Calculated properties

PET-OMat-S (machine-learned potential) predicts that HfTi3Ir4 in Imm2 has a ΔEf of -0.86 eV per atom.
PET-OMat-S (machine-learned potential) gives ZrTiZnIn in P4mm a ΔEf of -0.22 eV per atom.